Relaxed structures from a DFT study of the gas-phase abstraction Ru(chd)(CO)3 + O → Ru(cyclo[CH2CHCHCHCHCH])(CO)3 + OH; chd: 1,3-cyclohexadiene

They can include metastable forms and fragments. Learned potentials proposed many of the starting structures.

The products' complex (9 C, 8 H, 4 O and 1 Ru atoms, triplet), relaxed in ωB97X-D3(BJ):
22
pbc="F F F"
Ru -1.186 0.49 0.832
C 1.947 -0.536 0.349
H 2.541 -0.73 1.244
C 1.206 0.697 0.241
H 1.359 1.495 0.971
C 0.443 0.971 -0.889
H 0.054 1.983 -1.022
C 0.437 0.042 -2.076
H -0.594 -0.138 -2.434
H 0.923 0.57 -2.924
C 1.149 -1.255 -1.832
H 1.104 -2.017 -2.616
H -1.567 2.886 1.675
C 1.872 -1.49 -0.688
H 2.402 -2.441 -0.576
C -3.064 0.63 1.138
O -4.168 0.708 1.425
C -1.4 -1.274 0.151
O -1.562 -2.327 -0.266
C -0.619 -0.153 2.56
O -0.371 -0.557 3.598
O -0.904 2.445 1.137

The products' complex (9 C, 8 H, 4 O and 1 Ru atoms, triplet), relaxed in ωB97X-V:
22
pbc="F F F"
Ru -1.212 0.584 0.725
C 1.812 -0.786 0.536
H 2.275 -1.09 1.479
C 1.204 0.522 0.429
H 1.368 1.265 1.215
C 0.619 0.938 -0.765
H 0.375 1.999 -0.882
C 0.679 0.083 -2.008
H -0.308 0.032 -2.508
H 1.321 0.611 -2.748
C 1.23 -1.293 -1.772
H 1.217 -1.998 -2.609
H -1.399 2.969 1.67
C 1.781 -1.665 -0.568
H 2.207 -2.669 -0.462
C -3.087 0.959 0.826
O -4.198 1.176 0.984
C -1.558 -1.103 -0.093
O -1.795 -2.102 -0.598
C -0.941 -0.21 2.465
O -0.852 -0.689 3.498
O -0.736 2.469 1.185

The reactants' complex (9 C, 8 H, 4 O and 1 Ru atoms, triplet), relaxed in ωB97X-D3(BJ):
22
pbc="F F F"
Ru -1.269 -0.034 0.96
C -0.097 -0.417 -2.061
H -0.742 -0.781 -2.865
C -0.125 -1.139 -0.777
H -0.596 -2.126 -0.775
C 0.771 -0.796 0.242
H 1.036 -1.568 0.971
C 1.868 0.213 -0.036
H 2.171 0.731 0.886
H 2.744 -0.385 -0.353
C 1.528 1.233 -1.132
H 2.459 1.664 -1.535
H 0.959 2.073 -0.7
C 0.697 0.649 -2.244
H 0.698 1.162 -3.21
C -0.388 0.56 2.566
O 0.15 0.932 3.5
C -3.135 0.449 1.315
O -4.191 0.768 1.596
C -1.592 -1.833 1.659
O -1.787 -2.9 2.015
O -1.158 1.544 -0.023

The products' complex (9 C, 8 H, 4 O and 1 Ru atoms, triplet), relaxed in ωB97X-D3(BJ):
22
pbc="F F F"
Ru -1.11 -0.061 1.058
C -0.163 -0.522 -1.975
H -0.998 -0.789 -2.63
C 0.089 -1.328 -0.811
H -0.414 -2.292 -0.715
C 1.2 -1.022 0.029
H 1.452 -1.701 0.848
C 2.023 0.051 -0.25
H 2.877 0.262 0.4
H -0.886 2.453 0.699
C 1.774 0.963 -1.408
H 1.574 1.981 -1.02
H 2.694 1.062 -2.021
C 0.62 0.548 -2.267
H 0.406 1.153 -3.154
C -1.714 -1.818 1.458
O -2.076 -2.882 1.68
C -2.836 0.662 1.393
O -3.829 1.127 1.716
C -0.297 0.141 2.781
O 0.062 0.333 3.848
O -0.447 1.677 0.34
